Calculated properties

## conversion of Ni(CH₂CHCH₂)₂(g) + 7 H₂(g) into elemental Ni(s) + 6 CH₄(g)
RPBE//rev-vdW-DF2 results
remark: this method missed its lab check, putting depositions too far uphill
electronic reaction energy: -7.76 eV
reaction free energy with each gas at 1 bar (200 °C): -5.73 eV
reaction free energy with each gas at 1 bar (300 °C): -5.53 eV
reaction free energy with each gas at 1 bar (400 °C): -5.30 eV